Q: What does HSE give for missing O atom with S added, near the boundary of amorphous SiO2 on amorphous InGaZnO4 (6.4 Å from interface 1 on the amorphous InGaZnO4 side) (remark: one site in one model; a nearby site is lower; a lower state of another sort isn't counted; a lower structure may be missing; the passivant doesn't stay bonded at the defect; includes a wider rearrangement of the stack; an unsure charge correction; not checked against measurements)?
A: The binding energy of S relative to a free S atom (positive if bound), Fermi level at the VBM of amorphous InGaZnO4 is 10.90 eV and the binding energy E_b referenced to an isolated S atom, positive for a bound state, for the Fermi level at the middle of the amorphous InGaZnO4 band gap is 5.66 eV.